thermal ALD of Ir on Ir(111) using IrH(PF3)4 and O3 (doses: 10 Pa for 2 s then 100 Pa for 10 s, with 5 s purges) was studied in a mean-field microkinetic model on r2SCAN+rVV10//rev-vdW-DF2 (worse than guessing on published processes) (remark: this model missed its lab check; saturation is unsure, as dense layers rebuild the surface; unlimited, CVD-like growth from an endless supply of gas, with solid IrO2 favoured), where its net Ir deposition per ALD cycle at 300 °C equals 1.1 atoms/nm².